Computed values

Formula	Theory	Remark	Result
the reaction cyclo[CCHCHCHCHCH]* → cyclo[CCHCHCCHCH]* + H* on W(110)	harmonic transition-state theory on rev-vdW-DF2	this method missed its lab check on barriers	log10 of the forward rate constant in s⁻¹ at 200 °C 4.8; log10 of the forward rate constant in s⁻¹ at 300 °C 6.2; log10 of the forward rate constant in s⁻¹ at 400 °C 7.2; log10(k_rev/s⁻¹) at 300 °C, per site at unit coverages 4.4
decomposition of adsorbed Al(CH3)Cl to adsorbed AlCl and adsorbed CH3 on Al/Ni-terminated NiAl(110)	harmonic transition-state theory on rev-vdW-DF2	this method missed its lab check on barriers	log10 of the forward rate constant in s⁻¹ at 200 °C 4.1; log10 of the forward rate constant in s⁻¹ at 300 °C 5.5; log10 of the forward rate constant in s⁻¹ at 400 °C 6.4; log10(k_rev/s⁻¹) at 300 °C, per site at unit coverages 11.2
transfer of the cyclo[CCHCHCHCH] ligand from adsorbed Co(cyclo[CCHCHCHCH])(CO)2 to the Al/Co-terminated CoAl(110) surface to leave adsorbed Co(CO)2	harmonic transition-state theory on rev-vdW-DF2	this method missed its lab check on barriers; no saddle, and the path may rise further	log10 of the forward rate constant in s⁻¹ at 200 °C -1.5; log10 of the forward rate constant in s⁻¹ at 300 °C 1.1; log10 of the forward rate constant in s⁻¹ at 400 °C 3.0; log10(k_rev/s⁻¹) at 300 °C, per site at unit coverages 6.3
the reaction SiHI3* → SiHI2* + I* on Si-terminated C49-TiSi2(021) (axes a < c < b)	harmonic transition-state theory on r2SCAN+rVV10//rev-vdW-DF2	the same calculation in rev-vdW-DF2 missed its lab check on barriers; the saddle is mainly another motion than the bond's breaking	log10 of the forward rate constant in s⁻¹ at 200 °C 11.4; log10 of the forward rate constant in s⁻¹ at 300 °C 11.6; log10 of the forward rate constant in s⁻¹ at 400 °C 11.7; log10 of the reactive uptake coefficient per gas-surface collision at T = 300 °C -1.1